## Mg₃Lu₂ScN₃O₃ (C2/m)
HISS results
volume: 11.4 Å³ per atom

## HfW2RuO8 (Cmm2), (010) surface, 6.9 Å film
HSE06 results
remark: doubtful: it includes the strain energy of another functional's geometry
surface energy: 1.20 J/m²

## YCrO₄F (C2/m), substitutional bromine impurity at the oxygen site (BrO) (site 1 of 3), 1 in 16
HSE06 results
substitution energy: 1.61 eV

## VMo4 (C2/m), (001) surface, 5.3 Å film
HSE06 results
density of states within about 0.2 eV of the Fermi level: 0.635 states/eV per atom

## MoCu₅ (P4/mmm), substitutional gold impurity at the copper site (AuCu) (site 2 of 3), 1 in 45
HSE06 results
remark: doubtful: it includes the strain energy of another functional's geometry
substitution energy: -0.13 eV

## InSbGeTe4 (R3m), sheet, 2 layers
LDA results
cleavage energy: 0.33 J/m²

## 2H-barium nickelate, substitutional cadmium impurity at the nickel site (CdNi), 1 in 6
r²SCAN results
net spin moment of the cell: 2 μB
largest spin moment on one atom: 0.280 μB

## ScRhPt₂ (P4/mmm), substitutional hafnium impurity at the scandium site (HfSc), 1 in 8
r²SCAN+SOC results
remark: doubtful: it includes the strain energy of another functional's geometry
substitution energy: -0.39 eV

## (101̄0) TaCo₃ surface (P6₃/mmc), 8.8 Å film
SOGGA results
density of states within about 0.2 eV of the Fermi level: 1.199 states/eV per atom
spin polarisation near the Fermi level: -48.14 %
largest spin moment on one atom: 1.450 μB

## (100) SrPdNiSb₂ surface (P4/nmm), 6.8 Å film
PBEsol results
density of states within about 0.2 eV of the Fermi level: 0.783 states/eV per atom

## SbSeCl (P3m1), two-dimensional crystal, 4 layers
PET-MAD-S 1.6+D3(BJ) (machine-learned potential) results
cleavage energy: 0.34 J/m²

## SnMoSe4, Br substituting for Se (next to 2 Mo and 1 Sn) in a sheet, 1 in 24
PBEsol results
substitution energy: -0.51 eV

## Bi2Te2Se (P21/m), (010) surface, 10.8 Å film
HSE12s results
remark: doubtful: it includes the strain energy of another functional's geometry
surface energy: 0.25 J/m²

## LaScTiIr₂ (I4̄m2)
PBEsol results
remark: without LO-TO splitting
highest zone-center phonon: 297 cm⁻¹

## Cu₂PS₄ (I4̄2m)
r²SCAN results
lattice constant a: 5.488 Å
lattice constant c: 9.022 Å

## Zn2OS (I-42d), (110) surface, 5.2 Å film
rMS-RPBEl results
calculated band gap: 2.21 eV
measured: ZnO0.5S0.5 (alloy): band gap 2.6 eV (film)

## Ti2MoBi (P4/mmm), neutral Bi vacancy, 32-atom cell
TM results
density of states within about 0.4 eV of the Fermi level: 0.718 states/eV per atom

## (110) V₅MnRu₄ surface (P4/mmm), 8.3 Å film
HSE06 results
work function: 4.81 eV

## CaMn₂Bi₂ (P2₁/m)
HSE06 results
remark: not the ground state
magnetic moment: 1.97 μB per atom

## RuCu5 (Pm)
PET-OMat-S (machine-learned potential) results
shear modulus (Hill average): 54.55 GPa
Young's modulus (Hill average): 146.9 GPa
Poisson's ratio (Hill average): 0.346
longitudinal speed of sound in a polycrystal: 4.957 km/s
transverse speed of sound in a polycrystal: 2.404 km/s
elastic Debye temperature: 348.6 K

## Ta₂Co₃Ni₃Al₄ (I4/mmm)
HSE12s results
volume: 12.2 Å³ per atom

## InGa₄AlSb₆ (Cm), neutral gallium vacancy (VGa) (site 2 of 2), 36-atom cell, from the pure elements
r²SCAN results
remark: doubtful
formation energy: 2.26 eV

## Ta₆Nb₂CN₃ (P2/m), neutral tantalum vacancy (VTa) (site 2 of 3), 24-atom cell, from the pure elements
r²SCAN results
formation energy: 2.59 eV

## CoRh₂S₄ (Fd3̄m)
PBEsol+DMFT results
largest lasting moment of a d shell in the paramagnet: 0.385 μB
largest instantaneous moment of a d shell: 1.525 μB